DFT results

| crystal | symmetry | system | theory | remark | result |
|---|---|---|---|---|---|
| InPd2Pt | P4/mmm | - | PBEsol | - | density of electronic states g(E) within roughly 0.4 eV on either side of the Fermi level 0.775 states/eV per atom |
| Ni5Co3 | P2/m | neutral Co on the Ni site (site 1 of 3), 32 atoms per supercell | HSE06 | doubtful: the cells may be in different spin or electronic states, so their differences needn't come from the stated change | density of electronic states g(E) within roughly 0.4 eV on either side of the Fermi level 0.273 states/eV per atom; spin polarization around the Fermi energy -28.47 %; net spin magnetisation per cell 39.85 μ_B; maximum local spin moment 2.134 μ_B |
| Ti3ZrTe8 | R-3m | - | rVV10 | - | density of electronic states g(E) within roughly 0.4 eV on either side of the Fermi level 0.540 states/eV per atom; modulus of rigidity (Hill average) 11.68 GPa; VRH Young's modulus 30.90 GPa; second-order elastic constant C11 65.98 GPa; second-order elastic constant C12 18.15 GPa; second-order elastic constant C13 16.13 GPa |
| ZrHf5C2N4 | P-3m1 | - | HSE06 | - | density of electronic states g(E) within roughly 0.4 eV on either side of the Fermi level 0.208 states/eV per atom |
| Ir3HfCa2 | P6_3/mmc | - | vdW-DF-C09 | - | density of electronic states g(E) within roughly 0.4 eV on either side of the Fermi level 0.647 states/eV per atom |
| Ca3Ni2Ga3 | P21/m | - | BEEF-vdW | - | density of electronic states g(E) within roughly 0.4 eV on either side of the Fermi level 0.630 states/eV per atom |
| MnFe6Ga6 | Immm | - | r2SCAN+rVV10 | - | density of electronic states g(E) within roughly 0.4 eV on either side of the Fermi level 0.409 states/eV per atom; spin polarization around the Fermi energy -14.38 %; maximum local spin moment 3.944 μ_B |
| Pd9Au2Ag | P4/mmm | In substituting for Au, 12.5% In | HSE06 | - | density of electronic states g(E) within roughly 0.4 eV on either side of the Fermi level 0.739 states/eV per atom |
| Fe3MnTe4 | P-43m | - | N12 | not the ground state | density of electronic states g(E) within roughly 0.4 eV on either side of the Fermi level 1.073 states/eV per atom; spin polarization around the Fermi energy -24.49 %; maximum local spin moment 2.060 μ_B; MAE (positive for easy axis) 0.000 meV per atom; uniaxial magnetocrystalline anisotropy constant K_u (positive for easy axis) 0.000 MJ/m³; atomic orbital magnetic moment (most magnetic element) 0.044 μ_B |
| Cu3Au-type Pt3Ti | - | Cr substitutional on Ti, 1/8 substitution | HSE12s | doubtful | density of electronic states g(E) within roughly 0.4 eV on either side of the Fermi level 0.317 states/eV per atom |
| LiCu3AgZn4 | Imm2 | - | LDA | - | density of electronic states g(E) within roughly 0.4 eV on either side of the Fermi level 0.268 states/eV per atom |
| CoY2MgC | P4/mmm | Pd substitutional on Co, doped with 25% palladium | WC | - | density of electronic states g(E) within roughly 0.4 eV on either side of the Fermi level 0.665 states/eV per atom |
| SnIn3Ag2Cu2Ni4 | Imm2 | - | PBEsol | - | density of electronic states g(E) within roughly 0.4 eV on either side of the Fermi level 0.457 states/eV per atom; mixing enthalpy with respect to Amm2 Ni2CuAgIn2 and Amm2 Ni2CuAgSn2 -11.41 meV per atom |
| PdFe4Nb | F-43m | neutral Fe vacancy, 24 atoms per supercell | r2SCAN | - | density of electronic states g(E) within roughly 0.4 eV on either side of the Fermi level 0.739 states/eV per atom; spin polarization around the Fermi energy -45.42 %; net spin magnetisation per cell 34.26 μ_B; maximum local spin moment 2.790 μ_B |
| Al2NiPtTi2 | P-6m2 | - | PBEsol | - | density of electronic states g(E) within roughly 0.4 eV on either side of the Fermi level 0.775 states/eV per atom |
| WNbS3Se | - | Sb substitutional on Se in a sheet, 1/6 substitution | r2SCAN+SOC | - | density of electronic states g(E) within roughly 0.4 eV on either side of the Fermi level 0.403 states/eV per atom |
| Zr3HfN2 | P-3m1 | neutral N vacancy (next to 6 Zr), 36 atoms per supercell | r2SCAN+SOC | - | density of electronic states g(E) within roughly 0.4 eV on either side of the Fermi level 0.657 states/eV per atom |
| AlZn2Au2 | P2/c | - | HSE06 | - | density of electronic states g(E) within roughly 0.4 eV on either side of the Fermi level 0.244 states/eV per atom |
| Heusler InPd2Sc | - | - | optB88-vdW | - | density of electronic states g(E) within roughly 0.4 eV on either side of the Fermi level 0.543 states/eV per atom |
| SnCu2 | P4/nmm | Cd substitutional on Sn, 1/8 substitution | r2SCAN | - | density of electronic states g(E) within roughly 0.4 eV on either side of the Fermi level 0.312 states/eV per atom |
| Sn7Pd5 | I4mm | neutral interstitial O atom, 36 atoms per supercell | SCAN | - | density of electronic states g(E) within roughly 0.4 eV on either side of the Fermi level 0.329 states/eV per atom |
| MgBa8 | I4/mmm | - | rev-vdW-DF2 | - | density of electronic states g(E) within roughly 0.4 eV on either side of the Fermi level 1.509 states/eV per atom |
| AuCu5Sn4Bi2 | P3m1 | Sb substituting for Bi (next to 6 Cu), 1 in 6 | optPBE-vdW | - | density of electronic states g(E) within roughly 0.4 eV on either side of the Fermi level 0.415 states/eV per atom |
| Al3PtCa2 | R-3m | neutral Ca on the Al site, 24 atoms per supercell | optB86b-vdW | - | density of electronic states g(E) within roughly 0.4 eV on either side of the Fermi level 0.485 states/eV per atom |